At the r²SCAN+U level, CeAgP4O12 (P21/c) shows a bulk modulus of 51 GPa.